Computed values

1. Ca2Pd6Ga in C2/m, under uniaxial strain of +1% in the [100] direction: HSE06 density of states within about 0.2 eV of the Fermi level 0.243 states/eV per atom, energy relative to the unstrained cell 0.468 meV/atom, uniaxial stress, positive in tension 0.838 GPa
2. Cr2TiTe2Se2 in Cm, under uniaxial strain of -1% in the [100] direction: PBEsol density of states within about 0.2 eV of the Fermi level 0.616 states/eV per atom, spin polarisation near the Fermi level 34.67 %, largest spin moment on one atom 3.151 μB, energy relative to the unstrained cell 0.551 meV/atom, uniaxial stress, positive in tension -0.801 GPa
3. TiCo4Al3 in P4/mmm, under biaxial strain of +2.4% in the (110) plane: r2SCAN density of states within about 0.2 eV of the Fermi level 0.555 states/eV per atom, energy relative to the unstrained cell 14.34 meV/atom, mean in-plane stress, positive in tension 8.155 GPa
4. cubic perovskite SrFeO3 in Pm-3m: HSE06 density of states within about 0.2 eV of the Fermi level 0.081 states/eV per atom, spin polarisation near the Fermi level 100 %, largest spin moment on one atom 3.638 μB; vs lab value: ordered moment 2.7 μB (cubic perovskite, for Fe, spiral order, near-stoichiometric oxygen)
5. Co5Ni in Cmmm, under uniaxial strain of +1.6% in the [100] direction: PBEsol density of states within about 0.2 eV of the Fermi level 1.104 states/eV per atom, spin polarisation near the Fermi level -72.81 %, largest spin moment on one atom 1.687 μB, energy relative to the unstrained cell 1.547 meV/atom, uniaxial stress, positive in tension 2.935 GPa
6. CuGe2SSe2 in Imm2: HSE06 density of states within about 0.2 eV of the Fermi level 0.246 states/eV per atom
7. Y3PBi2 in P-3m1: PBEsol density of states within about 0.2 eV of the Fermi level 0.239 states/eV per atom
8. BaNiGe2 in R-3m: rSCAN density of states within about 0.2 eV of the Fermi level 0.398 states/eV per atom, mean Fermi velocity 5.540 10⁵ m/s
9. WMoRuNi in Pmm2: LDA density of states within about 0.2 eV of the Fermi level 0.967 states/eV per atom, mean Fermi velocity 3.432 10⁵ m/s
10. W2NbGe2 in P4/mbm, at the lattice parameters of Hf2NbGe2: MS1 density of states within about 0.2 eV of the Fermi level 0.842 states/eV per atom
11. MnIr2Ge in Fm-3m: LDA (VWN) density of states within about 0.2 eV of the Fermi level 0.780 states/eV per atom, mean Fermi velocity 2.829 10⁵ m/s, spin polarisation near the Fermi level -11.13 %, largest spin moment on one atom 3.574 μB
12. Pt3Ag5 in P4/mmm: LDA (remark: doubtful) density of states within about 0.2 eV of the Fermi level 0.690 states/eV per atom
13. Y3ScGeBiTe2 in Pm: HSE03 density of states within about 0.2 eV of the Fermi level 0.286 states/eV per atom
14. MgVBr6 in R-3, -1.5% biaxial strain in the (0001) plane: r2SCAN density of states within about 0.2 eV of the Fermi level 0.512 states/eV per atom, spin polarisation near the Fermi level 99.83 %, largest spin moment on one atom 1.405 μB, energy relative to the unstrained cell 2.072 meV/atom, mean in-plane stress, positive in tension -0.863 GPa
15. TiSn2Se6 in R-3, at the lattice parameters of TiSn2S6: LDA density of states within about 0.2 eV of the Fermi level 0.417 states/eV per atom
16. Pt3S2Se2Te2 in P3m1: rev-vdW-DF2 (remark: doubtful: the k-mesh, or the interpolation on it, may be too coarse) density of states within about 0.2 eV of the Fermi level 0.324 states/eV per atom